First-principles data

We ran PBEsol, for the best-conducting or the mean polarisation on Na3MgPd2Hg4 [#127] (wavelength: 633, thickness: 10) and found that its lowest plasmon energy ħω_p (highest-conductivity or averaged polarization) is 6.44 eV. We ran DFT-r2SCAN on SrAl2Si2 [#139] and found that its calculated band-gap energy is 0.00 eV. When PdTl [P6/mmm] is calculated with phonons alone in PBEsol, at 300 K, the electron mean free path λ (300 K) is 11.5 nm. We ran DFT-PBEsol on GeSi3 [#122] (temperature: 300) and found that its lattice thermal conductivity enhancement on complete isotopic purification at 300 K (PBEsol) is 7.5 %.